Simulation summary

rhombohedral SnScO2 (space group R-3m) was studied in r2SCAN, where its formation energy equals -2.6 eV per atom.
Within r²SCAN+rVV10, cristobalite-type boron arsenate is found to have a formation energy of -1.9 eV per atom.
orthorhombic ReWTi (space group Cmcm) was studied in r2SCAN, where its formation energy equals -0.4 eV per atom.
Ag2CuAsS4 (space group Pmn21) was studied in r2SCAN, where its formation energy equals -0.2 eV per atom.
orthorhombic VAl2O5 (space group Cmcm) was studied in r2SCAN, where its formation energy equals -3.0 eV per atom.
Within r2SCAN, hexagonal Ru12Sc2P7 (space group P-6) is found to have a formation energy of -0.8 eV per atom.
rhombohedral ZrMnO3 (space group R3c) was studied in r²SCAN+U, where its formation energy equals -3.1 eV per atom.
rhombohedral tetratin triphosphide (Sn4P3) (space group R-3m) was studied in r²SCAN+rVV10, where its formation energy equals 0.0 eV per atom.
Within r²SCANh, Mg2VO3 (space group P-3m1) is found to have a formation energy of -2.8 eV per atom.
Within r²SCAN+U, orthorhombic V3NbO8 (space group Cmmm) is found to have a formation energy of -2.6 eV per atom.
rhombohedral InBi3Se6 (space group R3m) was studied in rev-vdW-DF2, where its formation energy equals -0.4 eV per atom.
PtGeSe (space group Pca21) was studied in rev-vdW-DF2, where its formation energy equals -0.6 eV per atom.
Within r²SCAN+rVV10, CaAs2P (space group P-1) is found to have a formation energy of -0.7 eV per atom.
Within r2SCAN, rhombohedral SnZrO3 (space group R-3c) is found to have a formation energy of -2.5 eV per atom.
triclinic SnCdGeAsP (space group P1) was studied in r2SCAN, where its formation energy equals -0.1 eV per atom.
BaTa6O16 (space group Amm2) was studied in r²SCANh, where its formation energy equals -3.2 eV per atom.
Within r²SCAN+rVV10, rhombohedral Zr6MgO12 (space group R-3) is found to have a formation energy of -3.6 eV per atom.
tetragonal Co2TaB2 (space group I4/mmm) was studied in r2SCAN, where its formation energy equals -0.5 eV per atom.
MgZrO3 (space group R3c) was studied in r²SCANh, where its formation energy equals -3.4 eV per atom.
Within r2SCAN, YCoO3 (space group Pnma) is found to have a formation energy of -2.6 eV per atom.
orthorhombic Sn3RbAs3 (space group Pnma) was studied in r2SCAN, where its formation energy equals -0.3 eV per atom.
Within r2SCAN, tetragonal BeCu2GeTe4 (space group I-42m) is found to have a formation energy of -0.2 eV per atom.
Within r2SCAN, monoclinic Mg3Ba2F10 (space group C2/m) is found to have a formation energy of -4.0 eV per atom.
monoclinic Ga2Ag2TeSe3 (space group C2) was studied in r²SCAN+rVV10, where its formation energy equals -0.5 eV per atom.